Computed values

When a (1 1 0)-oriented ordered CoGe0.2Si0.8 surface in P4/m (13.6 Å slab) is calculated with DFT (r2SCAN), the electronic density of states near the Fermi level (within about 0.2 eV) is 0.388 states/eV per atom.
We ran OFR2 on Sn_Ga (4-fold site) in Sr2Pt4Ga3Bi in C222 (1 out of 9) (remark: doubtful: it includes the strain energy of another functional's geometry) and found that its energy of substitution is 0.11 eV.
When a (1 0 1)-oriented tetragonal VIr surface (8.7 Å slab) is calculated with DFT (r2SCAN), the computed band gap is 0.00 eV.
We ran hybrid DFT (HSE06) on Nb4W3 in Cm and found that its computed band gap is 0.00 eV.
We ran DFT (PBEsol) on a (0 1 0)-oriented Sc6SbSe5 surface in C2/m (11.6 Å slab) and found that its γ_surf is 0.96 J/m².
When Cu_Zn in ZnAl2O4 spinel in Fd-3m (1 out of 8) is calculated with DFT (r2SCAN) (remark: doubtful: the run may have ended in a false, metastable or unconverged electronic or spin state), the maximum site-projected spin moment is 0.668 Bohr magnetons.
We ran PET-OMAD-S (machine-learned potential) on SnPbGe10S2Se10 in Cm and found that its K0 is 46 GPa.
When CrAl12 in Im-3 is calculated with MACE-MPA-0 (machine-learned potential), the ΔEf is -0.07 eV/atom.